Simulation summary

monoclinic HfO2, nearest-neighbor Y_Hf–S_O pair, charge 0, spin 1/2, on the O site with 3 Hf at a mean 2.08 Å, about C1 symmetry, nucleus: Y with 6 O at 2.16 to 2.32 Å and 1 S at 2.90 Å, part of the defect, 2.9 Å from the atom with the most spin; HSE06 (remark: this charge is never the stable one; the isotropic part lacks core polarization); principal ⁸⁹Y hyperfine value (smallest in size) -2.94 MHz; principal ⁸⁹Y hyperfine value (middle in size) -3.02 MHz; principal ⁸⁹Y hyperfine value (largest in size) -7.91 MHz